Computed values

Q: What does rev-vdW-DF2 give for AlI2 on the Al-terminated (110) surface of D0₂₃ ZrAl3 (remark: some starts fell apart, so it may be short-lived)?
A: The shortest bond from adsorbate Al to surface Zr is 2.71 Å, the shortest bond from adsorbate Al to surface Al is 2.94 Å, the shortest bond from adsorbate I to surface Al is 2.93 Å and the longest Al-I bond length within the adsorbate is 2.67 Å.